formula & case & method & remark & percent change in the distance between cation planes 1 and 2 with respect to the bulk (counting inward from each surface and averaging the two) [%] & percent change in the distance between cation planes 2 and 3 with respect to the bulk (counting inward from each surface and averaging the two) [%] & percent change in the distance between cation planes 3 and 4 with respect to the bulk (counting inward from each surface and averaging the two) [%] & percent change in the distance between cation planes 4 and 5 with respect to the bulk (counting inward from each surface and averaging the two) [%] \\
\hline
a free-standing (110) film of 8 cation layers cut from polar orthorhombic (Pca21) ZrO2 & polar axis c, with 3 × (O replaced by 2 F) on each face per 37 Å² cell & r2SCAN+rVV10 & not checked against measurements; it may have no barrier to the lower form; only metastable & 5.5 & 2.5 & 0.5 & -0.8 \\